First-principles data

F-43m InP with [Be_In] = 1.2×10²¹ cm⁻³ (6.25% of In sites), neutral dopant repeated periodically, cell clamped at the dopant-free r2SCAN+rVV10 lattice, SO coupling ignored | DFT-r2SCAN (remark: the same calculation in HSE06 missed its lab check) | rise of the absorption edge 0.533 eV | optical effective mass of the holes 0.562 m_e | unscreened plasma energy 1.74 eV
isolated Ru adatom on single-layer WSe2, without surface reaction | r2SCAN+rVV10 (remark: this method missed its lab check) | binding energy against the free atom (positive if bound) 2.16 eV
pair of neutral Be and Si atoms in vacuum, most stable electronic state found within the spin-unrestricted approach | scalar-relativistic r2SCAN | expectation value of S² (2 Å apart) 2.21
alpha-quartz SiO2, B(Si)-N(O) associate, charge +1, spin 1/2, about C1 symmetry, nucleus: O with 1 B at 1.32 Å and 1 Si at 1.65 Å, 2.4 Å from the atom with the most spin | r2SCAN on HSE06 geometries (remark: in a test radical the isotropic part was over 25% off the all-electron value) | isotropic ¹⁷O hyperfine coupling a -9.84 MHz | axial ¹⁷O hyperfine coupling b (A∥ = a + 2b) -2.27 MHz
Al-doped rutile TiO2 with 1 Al replacing Ti and 1 interstitial H per 8 formula units, most stable configuration found, (110)-oriented film, 0% in-plane biaxial strain, P1 symmetry | DFT-PBEsol (remark: not checked against measurements) | strain energy relative to the stress-free cell 0.0 meV per formula unit | mean in-plane stress (positive if tensile) 0.0 GPa
C14 Laves phase Li2Ca, r2SCAN-relaxed structure | DFT-r2SCAN | product ρλ of resistivity and mean free path (constant mean free path, along a) 12.1 ×10⁻¹⁶ Ω m² | product ρλ of resistivity and mean free path (constant mean free path, along c) 17.8 ×10⁻¹⁶ Ω m² | product ρλ of resistivity and mean free path (constant mean free path, from the conductivity's mean over directions) 13.6 ×10⁻¹⁶ Ω m²
pair of neutral He and O atoms in vacuum, lowest-energy electronic solution found, vs. two non-interacting atoms | scalar-relativistic PBE0 (remark: not checked against measurements) | interaction energy (0.05 Å apart) 3431.7 eV | interaction energy (0.07 Å apart) 2214.9 eV | interaction energy (0.1 Å apart) 1351.0 eV | interaction energy (0.125 Å apart) 970.0 eV | interaction energy (0.15 Å apart) 726.1 eV | interaction energy (0.2 Å apart) 435.8 eV
an O vacancy holding one H in amorphous In-Ga-Zn oxide (In:Ga:Zn = 2:1:1), mean over 3 sites with 1 In + 2 Ga around the site, Fermi level at the conduction band minimum, against ½O2 and ½H2 | DFT-HSE06 (remark: a learned potential made the glass; not checked against measurements; some of its traps are shallow in r2SCAN, and may ionise in a larger cell) | formation energy (charge -1) 4.72 eV
gas-phase reaction Al(N(CH3)2)2Cp → AlH(N(CH3)2)Cp + CH3NCH2 | ωB97M-V//PBE0-D3(BJ) (remark: not checked against measurements) | reaction enthalpy at 298 K 148.8 kJ/mol
pair of neutral Fe and Mo atoms in vacuum, lowest-energy electronic solution found, vs. two non-interacting atoms | scalar-relativistic Hartree-Fock (remark: not checked against measurements) | interaction energy (0.25 Å apart) 11085.2 eV | interaction energy (0.3 Å apart) 7205.1 eV | interaction energy (0.35 Å apart) 4811.1 eV | interaction energy (0.4 Å apart) 3357.3 eV | interaction energy (0.45 Å apart) 2401.5 eV | interaction energy (0.5 Å apart) 1755.1 eV
gaseous MoCpCl(CO)3, name: tricarbonylchloro(cyclopentadienyl)molybdenum | B2GP-PLYP-D3(BJ)//ωB97X-D3(BJ) (remark: not checked against measurements) | vertical ionization energy 8.01 eV | adiabatic ionization energy 7.58 eV | vertical electron affinity 0.75 eV | adiabatic electron affinity 1.64 eV | anion vertical detachment energy 2.25 eV
antipolar o-ZrO2 (Pbca) with 6.25% Co cation substitution compensated by 3.12% vacancies on the O sublattice, fully relaxed, single Zr30Co2O62 SQS | DFT (LDA) (remark: not checked against measurements) | shortest edge of the pseudocubic cell 4.974 Å | middle edge of the pseudocubic cell 5.045 Å | longest edge of the pseudocubic cell 5.194 Å
amorphous InGaZnO4 of low density (5.24 g/cm³), In atom (with a share of the trapped electrons; neighbours O at 2.05, 2.10, 2.15 and 2.22 Å; nearest metal In at 2.81 Å; 5.82 Å from the defect) at an O vacancy holding one H (charge -1; as H on metal; the missing O was bonded to 2 Ga and 1 Zn; nearest metals Ga at 1.8 Å, Zn at 2.0 Å, Ga at 2.8 Å, Zn at 3.1 Å and Zn at 3.6 Å) | DFT-r2SCAN (remark: not checked against measurements; a learned potential made the glass; it may ionize in a larger cell; metals trap two of the electrons, and in HSE06 such forms are almost never as stable as charge +1; without the cell's charged background, about 0.2 eV higher per unit of positive charge; with the core hole its sign may differ) | initial-state In 1s binding-energy shift (relative to its element's mean in the defect-free film) -0.32 eV | initial-state In 1s binding-energy shift (relative to the same atom without the defect) -0.29 eV
CH2CH(a) → CH2(a) + CH(a) at the Si-terminated MoSi2(112) surface, tetragonal polymorph | RPBE//rev-vdW-DF2 (remark: not checked against measurements; the surface itself rearranges) | reaction energy (each species adsorbed separately) -0.04 eV
polar orthorhombic (Pca21) ZrO2 with Ge on 6.25% of the cation sites, (111) epitaxial film, biaxial strain of 0%, alloy modelled by one Zr30Ge2O64 SQS, spatially uniform switching where the spacer layers turn polar and the polar layers turn into spacers | HSE06 on r2SCAN+rVV10 geometries | calculated band gap (at the transition state) 5.69 eV
H/Ge(100)-(2×1) at 1 ML coverage (one H on each dimerized Ge), band of the umbrella of CH3 bonded to N (6 modes per cell) at the reacting site after the step Ge-H* + Hf(NMe2)4 → Ge-Hf(NMe2)3* + HNMe2, simulation cell of 1.3 nm² | DFT-PBEsol (remark: not checked against measurements; the product may have lower forms; rough, from few k-points) | infrared intensity (per cell, summed over both in-plane directions) 53 km/mol